Calculations on S on O's site in MgO (Fm-3m) (charge +1, spin 1/2, about D2h symmetry, nucleus: Mg with 6 O at 2.10 to 2.11 Å, 3.63 Å from the atom with the most spin, mean of 4 alike) with DFT-HSE06 yield a C_Q(²⁵Mg) of -0.39 MHz and a Voronoi spin population of the atom of -0.002 electrons.